Computed values

* bare amorphous InGaZnO4, surface In atom (bonded to 4 O, and to Cl of the adsorbate; 1.1 Å below the adsorbate-free surface's top heavy atom) beside intact adsorbed Si2Cl6, coverage 0.86 per nm²: r²SCAN ΔSCF on r²SCAN+rVV10 geometries (remark: its lab check passed, but had no case like this; one small patch, and a learned potential made the glass; its calibration, in a metal, may not carry over; at best metastable, as a reacted form is lower) In 3d5/2 BE (vs. E_vac of the adsorbate-free surface, one-point calibration to experiment) 450.87 eV
* amorphous SiO2 bearing 4.1 OH groups per square nanometer, In atom (bonded to 3 C, and to O of the surface) of intact adsorbed InMe3, surface coverage 0.69 nm⁻²: PBEsol ΔSCF on r²SCAN+rVV10 geometries (remark: its lab check passed, but had no case like this; one small patch, and a learned potential made the glass; the surface is metastable, as it has a lower form; its calibration, in a metal, may not carry over) In 3d5/2 BE (vs. E_vac of the adsorbate-free surface, one-point calibration to experiment) 449.65 eV
* hydroxyl-terminated bixbyite In2O3(111) with 3.4 bridging OH groups per square nanometer, surface In atom (bonded to 5 O, and to O of the adsorbate; 1.7 Å below the adsorbate-free surface's top heavy atom; one of 2 alike) beside the adsorbed product of the step O-H* + MoO2Cl2 → O-MoO2Cl* + HCl, surface coverage 0.56 nm⁻²: PBEsol ΔSCF on r²SCAN+rVV10 geometries (remark: its lab check passed, but had no case like this; its calibration, in a metal, may not carry over; the product may have lower forms) In 3d5/2 BE (vs. E_vac of the adsorbate-free surface, one-point calibration to experiment) 448.49 eV